First-principles data

The band of the umbrella of CH3 bonded to N (6 modes per cell) at the reacting site after the step Al-O-H* + Hf(NMe2)4 → Al-O-Hf(NMe2)3* + HNMe2 (earlier: AlMe3 monomer binds at O-H and loses Me as CH4, then H2O replaces the grafted group's Me with OH, releasing CH4 (twice)) on α-cristobalite SiO2(101) with a single-silanol density of 4.9 nm⁻² (1.6 nm² surface cell) was studied in r2SCAN+rVV10 (remark: not checked against measurements; the product may have lower forms), where its IR intensity per cell with the field normal to the surface equals 17 km/mol.